First-principles data

HSE06 on r2SCAN geometries gives an O atom (bonded to 1 In, 1 Ga and 1 Zn; to 1 In, 2 Ga and 1 Zn without the defect; 2.70 Å from the defect) at interstitial H (charge -1; as H on metal; nearest metals Ga at 1.6 Å, Zn at 1.7 Å, In at 2.9 Å, Zn at 3.0 Å and Zn at 3.5 Å) in amorphous InGaZnO4 (remark: such values missed their lab check; a learned potential made the glass; usually not the lowest form at this charge; includes a lasting rearrangement of the glass) a nuclear quadrupole coupling constant C_Q of ¹⁷O of 4.18 MHz.
r2SCAN gives Co on Si's site in diamond cubic Si (space group Fd-3m) a nearest-neighbour Co–Si distance, charge state +1 of 2.27 Å, a Co displacement from the ideal lattice site, charge state +1 of 0.09 Å, a nearest-neighbour Co–Si distance, charge state 0 of 2.24 Å and a Co displacement from the ideal lattice site, charge state 0 of 0.05 Å.